First-principles data

* Mg2Be2SSe3 (P3m1): B3LYP computed band gap Eg 4.46 eV